Task: estimate the r2SCAN result for ordered Ta0.5Nb0.5W [#123].
Answer: Debye temperature ΘD from the average sound velocity 277.9 K